{"compound": "X1 phase yttrium orthosilicate", "method": "r²SCAN", "Frohlich mass (hole) [m_0]": 4.6, "Fröhlich effective mass for electrons [m_0]": 1.3}